Simulation summary

Al₃GaAs₄ (R3m); HSE06; theoretical band-gap energy 2.07 eV [experimental value: Ga0.25Al0.75As (alloy, F-43m): band gap = 2.0 eV (300 K, indirect, Schottky barrier photoresponse)]
Li2TlAsBr6 (R-3); GAM; theoretical band-gap energy 2.47 eV
PtCu₃ (I4/mmm); r²SCAN-L; theoretical band-gap energy 0.00 eV [experimental value: PtCu3 (disordered fcc (A1), Fm-3m): band gap = 0 eV (metallic, no gap)]
Pb₅S₄Se (R3̄m); HISS+SOC; theoretical band-gap energy 0.36 eV